Computed values

| compound | space group | functional | result |
|---|---|---|---|
| Sn5Sb4Te | No. 71 | r2SCAN+rVV10 | interband ε2 (0.5 eV) 49; interband ε2 (0.75 eV) 27; interband ε2 (1 eV) 40; interband ε2 (1.25 eV) 51; interband ε2 (1.5 eV) 41; interband ε2 (2 eV) 27 |
| Mg4Pt15Al | No. 123 | DFT-r2SCAN | interband ε2 (0.5 eV) 51; interband ε2 (0.75 eV) 35; interband ε2 (1 eV) 32; interband ε2 (1.25 eV) 34; interband ε2 (1.5 eV) 31; interband ε2 (2 eV) 28 |
| Pd2CuAu | R-3m | DFT-r2SCAN | interband ε2 (0.5 eV) 42; interband ε2 (0.75 eV) 38; interband ε2 (1 eV) 31; interband ε2 (1.25 eV) 29; interband ε2 (1.5 eV) 26; interband ε2 (2 eV) 18 |
| ScZrNiRu | No. 47 | DFT-r2SCAN | interband ε2 (3 eV) 17; interband ε2 (5 eV) 11 |
| PdCu2Al4 | No. 139 | DFT-r2SCAN | interband ε2 (3 eV) 16; interband ε2 (5 eV) 5.3 |
| Zr6Ru5Pt | No. 71 | DFT-r2SCAN | interband ε2 (3 eV) 18; interband ε2 (5 eV) 13 |
| Sc5Co2 | No. 15 | DFT-r2SCAN | interband ε2 (3 eV) 14; interband ε2 (5 eV) 5.7 |
| Mg4Pd3In8 | P-4m2 | DFT-r2SCAN | interband ε2 (0.5 eV) 170; interband ε2 (0.75 eV) 90; interband ε2 (1 eV) 59; interband ε2 (1.25 eV) 41; interband ε2 (1.5 eV) 28; interband ε2 (2 eV) 13 |
| NbNiCuAl | No. 216 | DFT-r2SCAN | interband ε2 (3 eV) 17; interband ε2 (5 eV) 8.7 |
| Co2AuSn4 | No. 166 | DFT-r2SCAN | interband ε2 (0.5 eV) 41; interband ε2 (0.75 eV) 26; interband ε2 (1 eV) 24; interband ε2 (1.25 eV) 21; interband ε2 (1.5 eV) 21; interband ε2 (2 eV) 21 |
| SrRhCd2 | No. 63 | DFT-r2SCAN | interband ε2 (3 eV) 8.2; interband ε2 (5 eV) 3.4 |
| Sc2VGaN | P4/mmm | DFT-r2SCAN | interband ε2 (0.5 eV) 12; interband ε2 (0.75 eV) 22; interband ε2 (1 eV) 26; interband ε2 (1.25 eV) 20; interband ε2 (1.5 eV) 13; interband ε2 (2 eV) 24 |
| CaScPt2Al | No. 119 | DFT-r2SCAN | interband ε2 (0.5 eV) 57; interband ε2 (0.75 eV) 23; interband ε2 (1 eV) 19; interband ε2 (1.25 eV) 25; interband ε2 (1.5 eV) 16; interband ε2 (2 eV) 11 |
| YScZn2 | No. 123 | DFT-r2SCAN | interband ε2 (3 eV) 13; interband ε2 (5 eV) 4.9 |
| FeIr2Pt | No. 119 | DFT-r2SCAN | interband ε2 (3 eV) 22; interband ε2 (5 eV) 7.2 |
| Ba2MgZn3In4 | P-4m2 | DFT-r2SCAN | interband ε2 (0.5 eV) 35; interband ε2 (0.75 eV) 26; interband ε2 (1 eV) 21; interband ε2 (1.25 eV) 19; interband ε2 (1.5 eV) 19; interband ε2 (2 eV) 18 |
| HfTi3Cu2 | No. 99 | DFT-r2SCAN | interband ε2 (3 eV) 12; interband ε2 (5 eV) 8.6 |
| Ti6Ir5Zn | C2/m | DFT-r2SCAN | interband ε2 (3 eV) 23; interband ε2 (5 eV) 14 |
| Y2Ga3Si | No. 25 | DFT-r2SCAN | interband ε2 (0.5 eV) 15; interband ε2 (0.75 eV) 8.1; interband ε2 (1 eV) 8.2; interband ε2 (1.25 eV) 12; interband ε2 (1.5 eV) 19; interband ε2 (2 eV) 32 |
| ScNi2Ge2 | No. 129 | DFT-r2SCAN | interband ε2 (3 eV) 12; interband ε2 (5 eV) 9.3 |
| BaMgAl2Sn | Imm2 | DFT-r2SCAN | interband ε2 (0.5 eV) 38; interband ε2 (0.75 eV) 26; interband ε2 (1 eV) 23; interband ε2 (1.25 eV) 23; interband ε2 (1.5 eV) 21; interband ε2 (2 eV) 23 |
| Ca2LaAg3 | No. 123 | DFT-r2SCAN | interband ε2 (3 eV) 5.4; interband ε2 (5 eV) 4.1 |
| Hf2Pd2Cu2InAl | P-4m2 | DFT-r2SCAN | interband ε2 (0.5 eV) 18; interband ε2 (0.75 eV) 21; interband ε2 (1 eV) 31; interband ε2 (1.25 eV) 31; interband ε2 (1.5 eV) 26; interband ε2 (2 eV) 13 |
| Y4PtAl | No. 216 | DFT-r2SCAN | interband ε2 (0.5 eV) 62; interband ε2 (0.75 eV) 36; interband ε2 (1 eV) 35; interband ε2 (1.25 eV) 29; interband ε2 (1.5 eV) 24; interband ε2 (2 eV) 20 |
| NiCoPdS4 | No. 74 | DFT-r2SCAN | interband ε2 (3 eV) 13; interband ε2 (5 eV) 3.3 |
| NiPd3Al4 | No. 123 | DFT-r2SCAN | interband ε2 (0.5 eV) 27; interband ε2 (0.75 eV) 6.8; interband ε2 (1 eV) 3.2; interband ε2 (1.25 eV) 2.0; interband ε2 (1.5 eV) 1.5; interband ε2 (2 eV) 3.2 |
| Ca3Y3ScS8 | No. 166 | DFT-r2SCAN | interband ε2 (3 eV) 0.41; interband ε2 (5 eV) 4.1 |
| Ni2ZnIn2 | No. 71 | DFT-r2SCAN | interband ε2 (0.5 eV) 51; interband ε2 (0.75 eV) 20; interband ε2 (1 eV) 10; interband ε2 (1.25 eV) 9.4; interband ε2 (1.5 eV) 12; interband ε2 (2 eV) 15 |
| ZrCu4ZnAl2 | No. 166 | DFT-r2SCAN | interband ε2 (3 eV) 11; interband ε2 (5 eV) 8.9 |
| SrCu2Sn2 | I4/mmm | DFT-r2SCAN | interband ε2 (0.5 eV) 26; interband ε2 (0.75 eV) 13; interband ε2 (1 eV) 11; interband ε2 (1.25 eV) 8.4; interband ε2 (1.5 eV) 7.2; interband ε2 (2 eV) 12 |
| Zr3NiIr2GaAl2 | No. 38 | DFT-r2SCAN | interband ε2 (3 eV) 17; interband ε2 (5 eV) 11 |
| CeRhGe | Pnma | DFT-r2SCAN | interband ε2 (0.5 eV) 45; interband ε2 (0.75 eV) 42; interband ε2 (1 eV) 36; interband ε2 (1.25 eV) 30; interband ε2 (1.5 eV) 25; interband ε2 (2 eV) 20 |